Crystal	Symmetry	Case	Theory	Result
ordered In0.5Ga1.5O3	R-3	-	r2SCAN	G-modulus 87 GPa; Young modulus 231 GPa
ordered Zr0.25Ti0.75O2	I-42d	(112) face	r2SCAN+rVV10	surface energy γ 0.96 J m-2
Pt2AlSi3	P-4m2	-	r2SCAN	mean atomic volume 16.0 Å³ per atom
ScSiSe3	R-3	temperature: 600, bands: hse06, carriers: electrons, doping: 19	strained cells' levels (r2SCAN, without spin-orbit coupling)	deformation potential constant E1 for electrons 1.1 eV
NaAsSeS	Cc	-	r2SCAN+rVV10	K0 21 GPa
C17H50Br	P1	-	r2SCAN, for the best-conducting or the mean polarisation	photon energy at which the imaginary part of the interband dielectric function reaches 1 (highest-conductivity polarization or polarization average) 0.49 eV
CsCl-type MgTl	-	-	r2SCAN	net spin moment 0.00 μ_B/atom
Mn3ScO6	Ia-3	-	r2SCAN	enthalpy of formation -2.51 eV per atom